Within r2SCAN, Na₂Ca₂(CO₃)₃ (Amm2) is found to have a low-frequency dielectric constant of 7.

Sr₂AlSbTe₅ (Cmc2₁) was studied in r2SCAN and r2SCAN+rVV10, where its low-frequency dielectric constant equals 33.

Li₅NBr₂ (Immm) was studied in r2SCAN, where its low-frequency dielectric constant equals 8.

Within r2SCAN, ordered CaHf₀.₅Ti₀.₅O₃ (P2₁/c) is found to have a low-frequency dielectric constant of 50.

Nd₂Be₂SiO₇ (P4̄2₁m) was studied in r2SCAN, where its low-frequency dielectric constant equals 10.

Sr₂LaInTe₄ (P2/m) was studied in r2SCAN and r2SCAN+rVV10, where its low-frequency dielectric constant equals 16.

Na3AlF6 (P21/c) was studied in r2SCAN, where its low-frequency dielectric constant equals 6. In the lab, it shows a static permittivity of 6 (bulk value).

Ba3Te2O9 (P63/mmc) was studied in r2SCAN, where its low-frequency dielectric constant equals 16.

Within r2SCAN and r2SCAN+rVV10, PbTm₂Se₄ (Pnma) is found to have a low-frequency dielectric constant of 46.

Rb₂LiVO₄ (Cmc2₁) was studied in r2SCAN, where its low-frequency dielectric constant equals 7.

Ca2Al2O5 (Ima2) was studied in r2SCAN, where its low-frequency dielectric constant equals 12.

Zn₃FeInO₆ (R3m) was studied in r2SCAN+U and HSE06, where its low-frequency dielectric constant equals 11.

Mg3Fe2O7 (Cmc21) was studied in r2SCAN+U and HSE06, where its low-frequency dielectric constant equals 23.

PbB₄O₇ (Pmn2₁) was studied in r2SCAN, where its low-frequency dielectric constant equals 16.

Within r2SCAN and HSE06, GdTaO4 (I41/a) is found to have a low-frequency dielectric constant of 18.

Within r2SCAN and r2SCAN+rVV10, AgCN4H4 (P-1) is found to have a low-frequency dielectric constant of 7.

PrBS₃ (Pna2₁) was studied in r2SCAN, where its low-frequency dielectric constant equals 14.

Cs₃AsO₄ (Pnma) was studied in r2SCAN, where its low-frequency dielectric constant equals 8.

Within r2SCAN, CaAgScF₆ (P4₂nm) is found to have a low-frequency dielectric constant of 7.

CdSb₂O₆ (P3̄1m) was studied in r2SCAN, where its low-frequency dielectric constant equals 10.

Within r2SCAN+U and HSE06, NiMnP₂O₇ (C2) is found to have a low-frequency dielectric constant of 10.

Within r2SCAN+U and HSE06, Cs₂KTiF₆ (Immm) is found to have a low-frequency dielectric constant of 7.

ZnGeP2 (P-4m2) was studied in r2SCAN, where its low-frequency dielectric constant equals 13. Experiment gives ZnGeP2 (chalcopyrite, I-42d) a static permittivity of 11.48.

Within r2SCAN, PbFCl-type YSF is found to have a low-frequency dielectric constant of 16.

CrPSe₂S₂ (C2/m) was studied in r2SCAN+rVV10 and HSE06, where its low-frequency dielectric constant equals 9.

Ag₂ZnSiTe₄ (I4̄2m) was studied in r2SCAN and r2SCAN+rVV10, where its low-frequency dielectric constant equals 12.

Ba₂CoSbO₆ (I4/mmm) was studied in r2SCAN+U and HSE06, where its low-frequency dielectric constant equals 24.

CsHoS₂ (P6₃/mmc) was studied in r2SCAN and r2SCAN+rVV10, where its low-frequency dielectric constant equals 11.

SrCa₂BiN (P4/mmm) was studied in r2SCAN and r2SCAN+rVV10, where its low-frequency dielectric constant equals 27.

Within r2SCAN+U and HSE06, MgNiO₂ (I4₁/amd) is found to have a low-frequency dielectric constant of 10.

Nb₂Co₂AlSb (I4̄2d) was studied in r2SCAN, where its low-frequency dielectric constant equals 34.

Within r2SCAN, zinc-blende BeS (F-43m) is found to have a low-frequency dielectric constant of 7.